When a surface O atom (bonded to 2 Hf, and to Si of the adsorbate; 0.1 Å above the adsorbate-free surface's top heavy atom) beside reacted Si2H6 (split into SiH3 (on O) and SiH3 (on Hf)) on bare monoclinic HfO2(-111) (coverage 0.76 per nm²) is calculated with r²SCAN+rVV10 (remark: other products may be lower), the shortest O-Hf bond distance is 2.13 angstrom, the maximum O–Hf bond length is 2.22 angstrom and the bond length between surface O and adsorbate Si is 1.63 angstrom.